- Nb8Au (100) (I4/mmm), film 19.3 angstroms in thickness: r2SCAN surface energy per unit area 2.91 J m-2
- Ti6TaIn5 (010) (Cmmm), film 19.7 angstroms in thickness: r2SCAN work function φ 4.37 eV
- Y5Ag (P4/mmm): PET-MAD-S 1.6 (machine-learned potential) shear modulus (VRH average) 20.40 GPa, modulus of elasticity (Hill average) 52.74 GPa, single-crystal elastic constant C11 68.97 GPa, single-crystal elastic constant C12 25.24 GPa, single-crystal elastic constant C13 32.84 GPa, single-crystal elastic constant C33 61.69 GPa
- orthorhombic RuB2, Ca-for-Ru substitution (CaRu), substituted fraction x = 1/8: PBEsol energy of substitution 4.41 eV